DFT results

## Co2Ni2Cu3 [No. 160]
r2SCAN meta-GGA results
lattice parameter a: 2.485 angstrom
lattice parameter c: 43.03 angstrom

## YRu6As4 [P-6m2], Pb substituting for As (9-fold site), 1 in 12
r²SCAN+SOC results
density of states within about 0.4 eV of the Fermi energy: 0.566 states/eV per atom

## delta-Cr, substitutional zirconium dopant (12-fold site), 1 in 32
r2SCAN meta-GGA results
lattice parameter a: 4.552 angstrom
mean dopant-site bond length (CN = 12): 2.655 angstrom
volume change per atom: 2.890 %

## RhCu3 [I4/mmm], Ag substituting for Cu (site 1 of 2), 1 in 24
PET-OMat-S (machine-learned potential) results
ΔE_sub: 0.5 eV

## Ti3VO8 (001) [No. 71], 9.7 Å film
HSE06 hybrid DFT results
magnetic moment: 0.1 Bohr magnetons per atom

## InAl7P4As4 [No. 6]
r2SCAN meta-GGA results
theoretical largest spacing between adjacent energy levels near the Fermi level: 1.949 eV
theoretical energy gap between occupied and unoccupied states: 1.949 eV

## MnGaAl [No. 131], neutral antisite manganese on the aluminum sublattice, 24-atom cell
DFT (PBEsol) results
density of states within about 0.4 eV of the Fermi energy: 0.704 states/eV per atom
spin polarization P close to the Fermi level: 7.79 %
largest local magnetic moment (spin contribution): 2.789 μ_B

## In2BiSbTe4 [No. 10], neutral antimony monovacancy, 32-atom cell, from the pure elements
PET-OMat-S (machine-learned potential) results
formation energy: 0.2 eV